Simulation summary

Formula; Symmetry; System; Theory; Remark; Result
hexagonal-diamond Ge; No. 194; +1% strain applied along the [1-100] axis; GFN1-xTB (tight binding); -; "total energy per atom referenced to zero strain 0.683 meV atom⁻¹; uniaxial stress σ (positive in tension) 0.916 GPa"
GaCu2BS4; No. 82; +1.5% strain applied along the [100] axis; r2SCAN+SOC; -; "total energy per atom referenced to zero strain 1.029 meV atom⁻¹; uniaxial stress σ (positive in tension) 1.367 GPa"
tiemannite (HgSe); -; -2% (110) biaxial strain; PBEsol+D3; -; "total energy per atom referenced to zero strain 5.024 meV atom⁻¹; average in-plane normal stress (+ tensile, − compressive) -1.332 GPa"
GeSi2; No. 141; uniaxial [100] strain of +2%, laterally clamped; Tersoff (force field); -; "total energy per atom referenced to zero strain 4.410 meV atom⁻¹; uniaxial stress σ (positive in tension) 3.354 GPa"
ZnCdMg2O4; No. 121; +1.6% (001) biaxial strain; r²SCAN; -; "total energy per atom referenced to zero strain 1.564 meV atom⁻¹; average in-plane normal stress (+ tensile, − compressive) 1.184 GPa"
V2MoTe6; C2/m; -0.75% uniaxial strain along [010]; r2SCAN+D3(BJ); -; "total energy per atom referenced to zero strain 0.553 meV atom⁻¹; uniaxial stress σ (positive in tension) -0.838 GPa"
Sn3Ge8Pb; No. 156; -0.75% (11-20) biaxial strain; PBEsol; -; "total energy per atom referenced to zero strain 0.540 meV atom⁻¹; average in-plane normal stress (+ tensile, − compressive) -0.563 GPa"
rhombohedral NbKO3; No. 160; +4.5% shear, axes [11-20] and [1-100]; SevenNet-l3i5 (machine-learned potential); -; "total energy per atom referenced to zero strain 4.826 meV atom⁻¹; shear component of the stress tensor 2.520 GPa"
TiSi2C3; I-4m2; +0.75% uniaxial strain along [001]; r²SCAN; -; "total energy per atom referenced to zero strain 0.515 meV atom⁻¹; uniaxial stress σ (positive in tension) 2.035 GPa"
Zn2Cd4Se2Te3S; No. 1; -1% (100) biaxial strain; MACE-MPA-0 (machine-learned potential); -; "total energy per atom referenced to zero strain 1.551 meV atom⁻¹; average in-plane normal stress (+ tensile, − compressive) -0.836 GPa"
Heusler GaMnCo2; -; +1.6% strain applied along the [110] axis; HSE12; doubtful; "total energy per atom referenced to zero strain 1.466 meV atom⁻¹; uniaxial stress σ (positive in tension) 2.461 GPa"
AsSeCl; No. 156; (0001) biaxial strain, ε∥ = +3%, ε⊥ = 0; vdW-DF-C09; -; "total energy per atom referenced to zero strain 15.32 meV atom⁻¹; average in-plane normal stress (+ tensile, − compressive) 3.320 GPa"
L21 AlFeCo2; -; -3.6% strain applied along the [001] axis; SevenNet-l3i5 (machine-learned potential); -; "total energy per atom referenced to zero strain 2.166 meV atom⁻¹; uniaxial stress σ (positive in tension) -1.903 GPa"
laitakarite (Bi4Se3); R-3m; -3% uniaxial strain along [1-100]; r2SCAN+D3(BJ); -; "total energy per atom referenced to zero strain 3.814 meV atom⁻¹; uniaxial stress σ (positive in tension) -1.206 GPa"
K3NaMoWO8; P3m1; +1% uniaxial strain along [11-20]; MACE-MPA-0 (machine-learned potential); doubtful: the cells may differ in a second way, such as a distortion that only some of them made, so their differences needn't come from the stated change; "total energy per atom referenced to zero strain -1.615 meV atom⁻¹; uniaxial stress σ (positive in tension) -0.615 GPa"
alpha′-Ga2S3; No. 9; -0.5% strain applied along the [010] axis; PET-OMat-S (machine-learned potential); -; "total energy per atom referenced to zero strain 0.081 meV atom⁻¹; uniaxial stress σ (positive in tension) -0.215 GPa"
wurtzite-derived MoZn3N4; -; -3% (001) biaxial strain; vdW-DF-cx; -; "total energy per atom referenced to zero strain 18.59 meV atom⁻¹; average in-plane normal stress (+ tensile, − compressive) -8.184 GPa"
In3Zn3Co3Zr2Hf; No. 44; (001) biaxial strain, ε∥ = +1.5%, ε⊥ = 0; PBEsol; -; "total energy per atom referenced to zero strain 6.222 meV atom⁻¹; average in-plane normal stress (+ tensile, − compressive) 4.056 GPa"
GaIn5As3PSb2; No. 1; +1.2% (010) biaxial strain; r²SCAN; -; "total energy per atom referenced to zero strain 1.865 meV atom⁻¹; average in-plane normal stress (+ tensile, − compressive) 0.848 GPa"
Ga2Se2Te; No. 109; (100) biaxial strain, ε∥ = +4.5%, ε⊥ = 0; BLYP; -; "total energy per atom referenced to zero strain 16.91 meV atom⁻¹; average in-plane normal stress (+ tensile, − compressive) 1.756 GPa"
Ga2At3; No. 141; -1.5% (110) biaxial strain; SCAN+rVV10; -; "total energy per atom referenced to zero strain 1.281 meV atom⁻¹; average in-plane normal stress (+ tensile, − compressive) -0.492 GPa"
BeZnSe2; P-4m2; -2% uniaxial strain along [001]; SOGGA; -; "total energy per atom referenced to zero strain 1.706 meV atom⁻¹; uniaxial stress σ (positive in tension) -1.341 GPa"
Ga2CS; No. 122; -2.4% (100) biaxial strain; r²SCAN; -; "total energy per atom referenced to zero strain 11.52 meV atom⁻¹; average in-plane normal stress (+ tensile, − compressive) -5.029 GPa"
CdAg2SiSe3Te; No. 8; -3% (100) biaxial strain; PET-OMAD-S (machine-learned potential); -; "total energy per atom referenced to zero strain 8.986 meV atom⁻¹; average in-plane normal stress (+ tensile, − compressive) -1.762 GPa"
B2NP; R3m; -0.75% biaxial strain in the (0001) plane; SevenNet-l3i5 (machine-learned potential); -; "total energy per atom referenced to zero strain 1.562 meV atom⁻¹; average in-plane normal stress (+ tensile, − compressive) -4.007 GPa"
wurtzite BP; No. 186; (10-10) biaxial strain, ε∥ = +1.5%, ε⊥ = 0; PBEsol+D3(BJ); -; "total energy per atom referenced to zero strain 7.264 meV atom⁻¹; average in-plane normal stress (+ tensile, − compressive) 6.546 GPa"
BaMn2Sb2; I4/mmm; +3% uniaxial strain along [100]; MACE-MPA-0 (machine-learned potential); not the ground state; "total energy per atom referenced to zero strain 3.895 meV atom⁻¹; uniaxial stress σ (positive in tension) 1.609 GPa"
CuSrTeF; No. 129; -2.4% strain applied along the [100] axis; r2SCAN+SOC; -; "total energy per atom referenced to zero strain 3.374 meV atom⁻¹; uniaxial stress σ (positive in tension) -2.188 GPa"
ZrBa2Li2S5; No. 12; +0.5% (001) biaxial strain; PET-MAD-S 1.6 (machine-learned potential); -; "total energy per atom referenced to zero strain 0.333 meV atom⁻¹; average in-plane normal stress (+ tensile, − compressive) 0.471 GPa"
Mg4CdZnO6; P-3m1; -2.4% uniaxial strain along [0001]; PET-OMat-S (machine-learned potential); -; "total energy per atom referenced to zero strain 4.768 meV atom⁻¹; uniaxial stress σ (positive in tension) -6.218 GPa"
Pb3SnSeTe3; P4/mmm; +1% biaxial strain in the (001) plane; GFN1-xTB (tight binding); -; "total energy per atom referenced to zero strain 5.378 meV atom⁻¹; average in-plane normal stress (+ tensile, − compressive) 3.000 GPa"
HSbS2; No. 12; +1.6% (010) biaxial strain; rVV10; -; "total energy per atom referenced to zero strain 1.386 meV atom⁻¹; average in-plane normal stress (+ tensile, − compressive) 0.607 GPa"